First-principles data

Q: What does EV93 give for La2ScAlO6 (lanthanum scandium aluminum oxide) [R-3, no. 148]?
A: The calculated band gap is 4.26 eV.